Calculated properties

HfO2 with the monoclinic P21/c structure and 6.25% cationic substitution by Ti (polar-phase (111) in-plane lattice, ε∥ = +2%, this phase in its lowest-energy epitaxial orientation, single quasirandom Hf30Ti2O64 supercell) was studied in DFT-r2SCAN (remark: not checked against measurements), where its shortest edge of the pseudocubic cell equals 4.930 Å, its middle edge of the pseudocubic cell equals 5.108 Å and its longest edge of the pseudocubic cell equals 5.291 Å.
Within DFT (LDA), tetragonal (P42/nmc) ZrO2 with Ti on 12.5% of the cation sites (clamped to the polar phase's (111) plane at +2% biaxial strain, in its own lowest orientation, one quasi-random Zr28Ti4O64 cell) (remark: not checked against measurements; the tetragonal cell is distorted, and is tetragonal only on average) is found to have a shortest edge of the pseudocubic cell of 5.013 Å, a middle edge of the pseudocubic cell of 5.046 Å and a longest edge of the pseudocubic cell of 5.181 Å.
Within DFT (LDA), tetragonal-phase Hf0.5Zr0.5O2 with space group P42/nmc (polar-phase (101) in-plane lattice, ε∥ = +3%, this phase in its lowest-energy epitaxial orientation, single quasirandom Hf16Zr16O64 supercell) (remark: not checked against measurements; the tetragonal cell is distorted, and is tetragonal only on average) is found to have a shortest edge of the pseudocubic cell of 5.015 Å, a middle edge of the pseudocubic cell of 5.134 Å and a longest edge of the pseudocubic cell of 5.147 Å.
Within r2SCAN+rVV10, non-polar orthorhombic HfO2 (space group Pbcn) doped with 6.25 cat.% Ce (polar-phase (111) in-plane lattice, ε∥ = +3%, this phase in its lowest-energy epitaxial orientation, single quasirandom Hf30Ce2O64 supercell) (remark: not checked against measurements) is found to have a shortest edge of the pseudocubic cell of 5.043 Å, a middle edge of the pseudocubic cell of 5.232 Å and a longest edge of the pseudocubic cell of 5.569 Å.
orthorhombic antipolar HfO2 (space group No. 61, Pbca) containing magnesium on 9.38% of its cation sites and charge-balancing oxygen vacancies on 4.69% of its O sites (fully relaxed Hf29Mg3O61 supercell, one special quasi-random structure) was studied in DFT (LDA) (remark: not checked against measurements), where its shortest edge of the pseudocubic cell equals 4.963 Å, its middle edge of the pseudocubic cell equals 5.037 Å and its longest edge of the pseudocubic cell equals 5.124 Å.
Within r2SCAN+rVV10, charge-compensated Cr-doped tetragonal Hf0.5Zr0.5O2 (P42/nmc) with Cr on 6.25% of cation sites and vacancies on 1.56% of O sites (fully relaxed Hf15Zr15Cr2O63 supercell, one special quasi-random structure) (remark: not checked against measurements; the tetragonal cell is distorted, and is tetragonal only on average) is found to have a shortest edge of the pseudocubic cell of 5.063 Å, a middle edge of the pseudocubic cell of 5.080 Å and a longest edge of the pseudocubic cell of 5.192 Å.
Within DFT-r2SCAN, tetragonal (P42/nmc) Hf0.5Zr0.5O2 with Al on 6.25% of the cation sites and compensating vacancies on 1.56% of the O sites (clamped to the polar phase's (001) plane at 0% biaxial strain, in its own lowest orientation, one quasi-random Hf15Zr15Al2O63 cell) (remark: not checked against measurements; the tetragonal cell is distorted, and is tetragonal only on average) is found to have a shortest edge of the pseudocubic cell of 5.030 Å, a middle edge of the pseudocubic cell of 5.090 Å and a longest edge of the pseudocubic cell of 5.261 Å.
Within DFT-PBEsol, monoclinic (P21/c) ZrO2 (clamped to the polar phase's (011) plane at 0% biaxial strain, in its own lowest orientation) (remark: not checked against measurements) is found to have a shortest edge of the pseudocubic cell of 5.107 Å, a middle edge of the pseudocubic cell of 5.257 Å and a longest edge of the pseudocubic cell of 5.405 Å.
charge-compensated Gd-doped tetragonal Hf0.5Zr0.5O2 (P42/nmc) with Gd on 6.25% of cation sites and vacancies on 1.56% of O sites (polar-phase (111) in-plane lattice, ε∥ = +2%, this phase in its lowest-energy epitaxial orientation, single quasirandom Hf15Zr15Gd2O63 supercell) was studied in DFT-PBEsol (remark: not checked against measurements; the tetragonal cell is distorted, and is tetragonal only on average), where its shortest edge of the pseudocubic cell equals 5.111 Å, its middle edge of the pseudocubic cell equals 5.144 Å and its longest edge of the pseudocubic cell equals 5.215 Å.
Within DFT-r2SCAN, P21/c-phase Hf0.5Zr0.5O2 with 6.25% of the cation sites taken by V and 3.12% of the anion sites taken by N (fully relaxed Hf15Zr15V2O62N2 supercell, one special quasi-random structure) (remark: not checked against measurements) is found to have a shortest edge of the pseudocubic cell of 5.131 Å, a middle edge of the pseudocubic cell of 5.171 Å and a longest edge of the pseudocubic cell of 5.315 Å.
charge-compensated Sc-doped tetragonal ZrO2 (P42/nmc) with Sc on 6.25% of cation sites and vacancies on 1.56% of O sites (polar-phase (111) in-plane lattice, ε∥ = +3%, this phase in its lowest-energy epitaxial orientation, single quasirandom Zr30Sc2O63 supercell) was studied in DFT-r2SCAN (remark: not checked against measurements; the tetragonal cell is distorted, and is tetragonal only on average), where its shortest edge of the pseudocubic cell equals 5.142 Å, its middle edge of the pseudocubic cell equals 5.153 Å and its longest edge of the pseudocubic cell equals 5.272 Å.
Hf0.5Zr0.5O2 with the monoclinic P21/c structure and 6.25% cationic substitution by Ti (polar-phase (001) in-plane lattice, ε∥ = -2%, this phase in its lowest-energy epitaxial orientation, single quasirandom Hf15Zr15Ti2O64 supercell) was studied in DFT-r2SCAN (remark: not checked against measurements), where its shortest edge of the pseudocubic cell equals 4.930 Å, its middle edge of the pseudocubic cell equals 5.160 Å and its longest edge of the pseudocubic cell equals 5.357 Å.
HfO2:Al,F (antipolar Pbca, Al = 6.25% of cations, F = 3.12% of anions) (fully relaxed Hf30Al2O62F2 supercell, one special quasi-random structure) was studied in DFT-r2SCAN (remark: not checked against measurements), where its shortest edge of the pseudocubic cell equals 4.994 Å, its middle edge of the pseudocubic cell equals 5.055 Å and its longest edge of the pseudocubic cell equals 5.197 Å.
Within DFT-PBEsol, tetragonal (P42/nmc) Hf0.5Zr0.5O2 with Ba on 3.12% of the cation sites and compensating vacancies on 1.56% of the O sites (clamped to the polar phase's (111) plane at +1% biaxial strain, in its own lowest orientation, one quasi-random Zr16Hf15BaO63 cell) (remark: not checked against measurements; the tetragonal cell is distorted, and is tetragonal only on average) is found to have a shortest edge of the pseudocubic cell of 5.123 Å, a middle edge of the pseudocubic cell of 5.134 Å and a longest edge of the pseudocubic cell of 5.155 Å.
Within DFT-PBEsol, orthorhombic antipolar HfO2 (space group No. 61, Pbca) containing zinc on 9.38% of its cation sites and charge-balancing oxygen vacancies on 4.69% of its O sites (fully relaxed Hf29Zn3O61 supercell, one special quasi-random structure) (remark: not checked against measurements) is found to have a shortest edge of the pseudocubic cell of 5.008 Å, a middle edge of the pseudocubic cell of 5.067 Å and a longest edge of the pseudocubic cell of 5.168 Å.
monoclinic (P21/c) ZrO2 with Mg on 3.12% of the cation sites and compensating vacancies on 1.56% of the O sites (clamped to the polar phase's (111) plane at +3% biaxial strain, in its own lowest orientation, one quasi-random Zr31MgO63 cell) was studied in DFT (LDA) (remark: not checked against measurements), where its shortest edge of the pseudocubic cell equals 4.948 Å, its middle edge of the pseudocubic cell equals 5.104 Å and its longest edge of the pseudocubic cell equals 5.310 Å.
the tetragonal (P42/nmc) phase of ZrO2 with cation-site Nb on 3.12% of cation sites and anion-site N on 1.56% of anion sites (fully relaxed Zr31NbO63N supercell, one special quasi-random structure) was studied in r2SCAN+rVV10 (remark: not checked against measurements), where its shortest edge of the pseudocubic cell equals 5.080 Å, its middle edge of the pseudocubic cell equals 5.080 Å and its longest edge of the pseudocubic cell equals 5.203 Å.
charge-compensated Nd-doped tetragonal ZrO2 (P42/nmc) with Nd on 6.25% of cation sites and vacancies on 1.56% of O sites (fully relaxed Zr30Nd2O63 supercell, one special quasi-random structure) was studied in DFT-PBEsol (remark: not checked against measurements), where its shortest edge of the pseudocubic cell equals 5.100 Å, its middle edge of the pseudocubic cell equals 5.118 Å and its longest edge of the pseudocubic cell equals 5.164 Å.
non-polar orthorhombic (Pbcn) HfO2 with La on 3.12% of the cation sites, Sc on 3.12% of the cation sites and compensating vacancies on 1.56% of the O sites (stress-free, one quasi-random Hf30LaScO63 cell) was studied in DFT-PBEsol (remark: not checked against measurements), where its shortest edge of the pseudocubic cell equals 4.945 Å, its middle edge of the pseudocubic cell equals 5.196 Å and its longest edge of the pseudocubic cell equals 5.654 Å.
Within DFT-PBEsol, barium-doped HfO2, monoclinic P21/c polymorph, 6.25% cation-site substitution, 3.12% of O sites vacant as compensation (fully relaxed Hf30Ba2O62 supercell, one special quasi-random structure) (remark: not checked against measurements) is found to have a shortest edge of the pseudocubic cell of 5.142 Å, a middle edge of the pseudocubic cell of 5.142 Å and a longest edge of the pseudocubic cell of 5.361 Å.
Within DFT-PBEsol, tetragonal (P42/nmc) Hf0.5Zr0.5O2 with Sr on 3.12% of the cation sites and compensating vacancies on 1.56% of the O sites (clamped to the polar phase's (001) plane at -1% biaxial strain, in its own lowest orientation, one quasi-random Zr16Hf15SrO63 cell) (remark: not checked against measurements) is found to have a shortest edge of the pseudocubic cell of 4.990 Å, a middle edge of the pseudocubic cell of 5.098 Å and a longest edge of the pseudocubic cell of 5.200 Å.
Within DFT-r2SCAN, monoclinic (P21/c) HfO2 with Y on 6.25% of the cation sites and compensating vacancies on 1.56% of the O sites, with the dopants filling adjacent cation planes in turn, normal to the polar phase's c axis (stress-free, Hf30Y2O63 cell) (remark: not checked against measurements) is found to have a shortest edge of the pseudocubic cell of 5.142 Å, a middle edge of the pseudocubic cell of 5.192 Å and a longest edge of the pseudocubic cell of 5.314 Å.
ZrO2:Ca (Pca2₁, 3.12% cation-site substitution, 1.56% of O sites vacant for charge balance) (polar-phase (111) in-plane lattice, ε∥ = -3%, this phase in its lowest-energy epitaxial orientation, single quasirandom Zr31CaO63 supercell) was studied in DFT-r2SCAN (remark: not checked against measurements), where its shortest edge of the pseudocubic cell equals 5.042 Å, its middle edge of the pseudocubic cell equals 5.066 Å and its longest edge of the pseudocubic cell equals 5.222 Å.
Pca2₁ Hf0.5Zr0.5O2 with 6.25% Ge on the cation sites (polar-phase (001) in-plane lattice, ε∥ = -3%, this phase in its lowest-energy epitaxial orientation, single quasirandom Hf15Zr15Ge2O64 supercell) was studied in r2SCAN+rVV10 (remark: not checked against measurements), where its shortest edge of the pseudocubic cell equals 4.867 Å, its middle edge of the pseudocubic cell equals 5.119 Å and its longest edge of the pseudocubic cell equals 5.324 Å.
Within DFT-r2SCAN, monoclinic HfO2 of space group P21/c doped with Gd (3.12% of cation sites) and Sc (3.12% of cation sites), compensated by vacancies on 1.56% of O sites (fully relaxed Hf30GdScO63 supercell, one special quasi-random structure) (remark: not checked against measurements) is found to have a shortest edge of the pseudocubic cell of 5.131 Å, a middle edge of the pseudocubic cell of 5.194 Å and a longest edge of the pseudocubic cell of 5.296 Å.
tetragonal (P42/nmc) HfO2 with Al on 6.25% of the cation sites and compensating vacancies on 1.56% of the O sites (clamped to the polar phase's (111) plane at -1% biaxial strain, in its own lowest orientation, one quasi-random Hf30Al2O63 cell) was studied in r2SCAN+rVV10 (remark: not checked against measurements; the tetragonal cell is distorted, and is tetragonal only on average), where its shortest edge of the pseudocubic cell equals 5.041 Å, its middle edge of the pseudocubic cell equals 5.043 Å and its longest edge of the pseudocubic cell equals 5.179 Å.
Within DFT (LDA), La/Nb co-substituted ZrO2 (monoclinic, P21/c) with cation fractions of 6.25% and 6.25%, respectively (polar-phase (001) in-plane lattice, ε∥ = -2%, this phase in its lowest-energy epitaxial orientation, single quasirandom Zr28La2Nb2O64 supercell) (remark: not checked against measurements) is found to have a shortest edge of the pseudocubic cell of 4.951 Å, a middle edge of the pseudocubic cell of 5.126 Å and a longest edge of the pseudocubic cell of 5.328 Å.
Within r2SCAN+rVV10, monoclinic (P21/c) ZrO2 with La on 6.25% of the cation sites, Ce on 3.12% of the cation sites and compensating vacancies on 1.56% of the O sites (stress-free, one quasi-random Zr29La2CeO63 cell) (remark: not checked against measurements) is found to have a shortest edge of the pseudocubic cell of 5.162 Å, a middle edge of the pseudocubic cell of 5.275 Å and a longest edge of the pseudocubic cell of 5.297 Å.
Hf0.5Zr0.5O2:Sc (Pca2₁, 6.25% cation-site substitution, 1.56% of O sites vacant for charge balance) (polar-phase (111) in-plane lattice, ε∥ = 0%, this phase in its lowest-energy epitaxial orientation, single quasirandom Hf15Zr15Sc2O63 supercell) was studied in DFT-PBEsol (remark: not checked against measurements), where its shortest edge of the pseudocubic cell equals 5.039 Å, its middle edge of the pseudocubic cell equals 5.067 Å and its longest edge of the pseudocubic cell equals 5.230 Å.
Within DFT-PBEsol, antipolar Pbca-HfO2 with 3.12% O-site vacancies that are not charge-compensated (sharing the in-plane lattice of the polar phase's (111) film at -2% biaxial strain, in the orientation where its own energy is lowest, Hf32O62 computational cell) (remark: not checked against measurements) is found to have a shortest edge of the pseudocubic cell of 4.956 Å, a middle edge of the pseudocubic cell of 4.988 Å and a longest edge of the pseudocubic cell of 5.181 Å.
Within DFT (LDA), HfO2 (Pbcn, SG 60) with iron at 6.25% of cation sites, charge neutrality being kept by oxygen vacancies at 1.56% of oxygen sites (fully relaxed Hf30Fe2O63 supercell, one special quasi-random structure) (remark: not checked against measurements) is found to have a shortest edge of the pseudocubic cell of 4.888 Å, a middle edge of the pseudocubic cell of 5.127 Å and a longest edge of the pseudocubic cell of 5.597 Å.
polar orthorhombic (Pca21) Hf0.5Zr0.5O2 with Ca on 3.12% of the cation sites and compensating vacancies on 1.56% of the O sites (clamped to the polar phase's (001) plane at +2% biaxial strain, in its own lowest orientation, one quasi-random Zr16Hf15CaO63 cell) was studied in DFT (LDA) (remark: not checked against measurements), where its shortest edge of the pseudocubic cell equals 4.937 Å, its middle edge of the pseudocubic cell equals 5.101 Å and its longest edge of the pseudocubic cell equals 5.303 Å.